DFT results

Ag9Cu in P4/m was studied in r²SCAN+SOC (remark: doubtful: it includes the strain energy of another functional's geometry), where its heat of formation equals 0.04 eV per atom. Within PBEsol, As₄In₇N₂P in Imm2, orthorhombic is found to have a heat of formation of 0.00 eV per atom. Cs2CaI3Cl in Immm was studied in WC, where its heat of formation equals -2.10 eV per atom. V_La⁰ in Cu₂Ga₂LaMg in C2/m, monoclinic (24-atom cell) was studied in optPBE-vdW, where its near-Fermi-level density of states (DOS, window half-width ≈ 0.4 eV) equals 0.528 states/eV per atom. The (100) surface plane of ordered Mg₀.₅Cd₀.₅Te in Pmn2₁, orthorhombic (11.4 Å film) was studied in PBEsol, where its E_surf equals 0.29 J/m². The (100) surface of Y5InSe4 in I4/m (9.2 Å film) was studied in MS-B86bl, where its near-Fermi-level density of states (DOS, window half-width ≈ 0.2 eV) equals 0.413 states/eV per atom. The (010) surface plane of laurionite-type BaClHO (4.8 Å film) was studied in HSE06, where its electron affinity (EA) equals 1.15 eV. The (110) surface plane of FeMnTa₂ in Fm-3m, cubic (6.4 Å film) was studied in PBEsol, where its E_surf equals 2.88 J/m². Within HSE06, the (100) surface plane of N₃O₂Zr₈ in C2/m, monoclinic (15.6 Å film) is found to have a workfunction of 4.28 eV. Within HSE06, Ti2V6C4AsP3 in Cm (remark: doubtful: it includes the strain energy of another functional's geometry) is found to have a heat of formation of -0.89 eV per atom. ordered Zr₀.₇₅Ti₀.₂₅Se₂ in R-3m, rhombohedral was studied in HSE06+D3, where its cell volume per atom equals 25.9 Å³/atom. The (100) surface plane of Cr₂Si₂Yb in I4/mmm, tetragonal (5.6 Å film) was studied in mBEEF (remark: doubtful), where its workfunction equals 3.98 eV. The (110) surface plane of FeIrRuSi in F-43m, cubic (4.2 Å film) was studied in HSE06, where its calculated band gap equals 0.00 eV. Within HSE06+D3, a sheet of Lu2CAt2 in P-3m1 (3 layers) is found to have a calculated band gap of 0.70 eV. Within rVV10, an ultrathin sheet of Ga₅InSSe₅ in Cm, monoclinic (2 layers) (remark: doubtful) is found to have a valence band maximum below the vacuum level of 5.52 eV. The (101) surface plane of O₄OsRb₂ in I-42m, tetragonal (10.2 Å film) was studied in r2SCAN, where its electron affinity (EA) equals 2.98 eV.